DFT results

| Compound | Symmetry | Case | Functional | E_surf [J/m2] |
|---|---|---|---|---|
| (01-12)-oriented rhombohedral C7 Mo4 Ti3 surface | R-3m, no. 166 | - | r²SCAN | 2.83 |
| tolovkite (IrSbS) | P213 | (110) surface | r2SCAN+rVV10 | 1.89 |